Calculations on the (105) Fe2Ir surface in I4/mmm with DFT-r2SCAN yield a surface energy of 2.7 J/m2. With r2SCAN+rVV10, we obtain for β-tellurium(VI) oxide a density of 6.45 g/cm³, an energy above competing phases of -79 meV/atom and a cohesive energy of 3.77 eV/atom. Experimentally, TeO3 (R-3c) has a density of 5.07 g/cm³. With r2SCAN+rVV10, we obtain for YSbSe3 in Pnma an energy of formation of -1.2 eV/atom. Calculations on ThGeS in I4/mmm with DFT-r2SCAN yield a bulk modulus of 105 GPa. Calculations on BiIn4Te3 in I4/mmm with the Boltzmann equation for a metal (on r2SCAN's electron-phonon coupling, with PBEsol's spin-orbit correction) yield a mean free path of electrons at 300 K in r2SCAN, with any correction for spin-orbit coupling of 6.5 nm, a phonon-limited resistivity at 300 K of 24.67 μΩ cm, a resistivity at 300 K of a square wire 8 nm wide in r2SCAN, with any correction for spin-orbit coupling of 34.6 μΩ cm, a Drude lifetime of the electrons at 300 K in r2SCAN, with any correction for spin-orbit coupling of 6.3 fs, a ratio of the highest to the lowest resistivity by direction in r2SCAN, with any correction for spin-orbit coupling of 1.19 and a phonon-limited resistivity at 300 K along the best direction in r2SCAN, with any correction for spin-orbit coupling of 23.35 μΩ cm. Calculations on laffittite (AgHgAsS3) with r2SCAN+rVV10 yield a density of 6.05 g/cm³, an energy above competing phases of 2 meV/atom and a cohesive energy of 2.90 eV/atom. In experiments on it, the density is 6.11 g/cm³ (laffittite). With Boltzmann transport at a constant relaxation time (r2SCAN's bands fitted to HSE06's, with spin-orbit coupling), we obtain for BiCdO3 in R3 (temperature: 900, bands: hse06, doping: 19) a Seebeck coefficient with 10¹⁹ holes per cm³ at 900 K from the bands alone of 635 μV/K, a conductivity mass with 10¹⁹ holes per cm³ at 900 K of 5.10 mₑ, a complexity factor with 10¹⁹ holes per cm³ at 900 K of 0.9, a peak power factor with holes at 900 K for 10 fs of 29.8 μW/(cm K²), a peak power factor with holes at 900 K for 10 fs along the best axis of 30.3 μW/(cm K²) and a ratio of the best axis's peak power factor with holes at 900 K to the worst axis's at that doping of 1.0. Calculations on dicesium telluride in Pnma with HSE06+D3 yield a computed band gap of 2.8 eV.